Computed values

rev-vdW-DF2 gives TaBr on Si-terminated TaSi2(10-12) with 15.7 preadsorbed Si atoms per nm² (A = 1.53 nm²) (remark: the layer has a lower arrangement that the search missed; the layer is metastable) a shortest bond from adsorbate Ta to surface Si of 2.51 Å, a shortest bond from adsorbate Ta to surface Ta of 3.27 Å and a Ta-Br bond length within the adsorbate of 2.51 Å.